{"compound": "TaVSn₂", "space_group": "I4mm", "method": "AM05", "formation energy [eV/atom]": 0.0}